Ga (single atom) / free-standing pristine 1L 1T-ZrS₂, at the transition state for passing through by r2SCAN+rVV10 => perpendicular distance from the mid-plane of the sheet 0.21 Å, Bader charge on the Ga atom 0.93 e, shortest Ga-S distance 2.18 Å, shortest Ga-Zr distance 2.56 Å, deformation energy of the sheet 4.69 eV
single Rh atom on unsupported monolayer hexagonal BN with a six-atom ring hole passivated by 6 H, one per rim atom, at its deepest site by r2SCAN+rVV10 => perpendicular distance from the mid-plane of the sheet 0.74 Å, Bader charge on the Rh atom -0.04 e, Hirshfeld magnetic moment of Rh 0.83 Bohr magnetons, M_tot 1 Bohr magnetons, shortest Rh-H distance 1.59 Å, shortest Rh-B distance 2.06 Å
Na (single atom) / free-standing pristine 1L 1T-PtSe₂, at the transition state for passing through by r2SCAN+rVV10 => perpendicular distance from the mid-plane of the sheet 0.01 Å, Bader charge on the Na atom 0.81 e, Hirshfeld magnetic moment of Na 0.02 Bohr magnetons, M_tot 1 Bohr magnetons, shortest Na-Pt distance 2.46 Å, shortest Na-Se distance 2.67 Å
one Ru atom on free-standing 1H-MoS₂ single layer with one column of S (upper and lower) substituted by O, where it lands by r2SCAN+rVV10 (remark: this method missed its lab check) => perpendicular distance from the mid-plane of the sheet 2.61 Å
single Co atom on freestanding graphene containing a C monovacancy at 2% biaxial tension, at the transition state for passing through by r2SCAN+rVV10 => perpendicular distance from the mid-plane of the sheet 0.00 Å, Bader charge on the Co atom 0.52 e, Hirshfeld magnetic moment of Co 0.00 Bohr magnetons, M_tot 0 Bohr magnetons, shortest Co-C distance 1.68 Å, deformation energy of the sheet 0.49 eV
one Ne atom on free-standing graphene with a 21.8° tilt boundary of pentagons and heptagons, at the transition state for passing through by r2SCAN+rVV10 => perpendicular distance to the sheet mid-plane 0.13 Å, lateral distance from the defect center 0.03 Å, Ne Bader charge -0.07 e, nearest-neighbor distance from guest Ne to sheet C 1.75 Å, pore expansion (mean in-plane displacement of the nearest atoms away from the guest) 0.18 Å, maximum atomic displacement in the sheet 1.02 Å
one Ir atom on free-standing monolayer 1H-MoS2 with O in place of both S atoms of one column, where it lands by r2SCAN+rVV10 (remark: this method missed its lab check) => perpendicular distance from the mid-plane of the sheet 2.60 Å
single Co atom on freestanding 1T-SnS₂ monolayer with two S vacancies at nearest sites on opposite faces, where it lands by r2SCAN+rVV10 (remark: this method missed its lab check) => perpendicular distance from the mid-plane of the sheet 0.85 Å